{"formula": "SrCuAs(10-10) on top of InAs(100)", "xc": "r2SCAN+rVV10", "W_sep [J/m2]": 1.05, "shortest interatomic distance across the interface [Å]": 2.37, "interface dipole Δ [eV]": -0.697}
{"formula": "trigonal La2O3(0001) on top of NaErS2(0001)", "xc": "r2SCAN+rVV10", "W_sep [J/m2]": 0.559, "shortest interatomic distance across the interface [Å]": 2.48, "interface dipole Δ [eV]": 1.18}
{"formula": "R-3m NaYS2(0001) on I4/mmm Ba4As2O(001), fit 2", "xc": "r2SCAN+rVV10", "W_sep [J/m2]": 0.872, "shortest interatomic distance across the interface [Å]": 2.68, "interface dipole Δ [eV]": -2.22}
{"formula": "NaF(100) on top of cubic GaN(100)", "xc": "r2SCAN+rVV10", "W_sep [J/m2]": 0.901, "shortest interatomic distance across the interface [Å]": 2.28, "interface dipole Δ [eV]": -2.49}